DFT results

MnPt₂ (space group Cmcm, no. 63) | r²SCAN + SOC | Mn orbital moment for magnetization along the a axis 0.042 Bohr magnetons | orbital moment μL of Mn for b-axis magnetisation 0.034 Bohr magnetons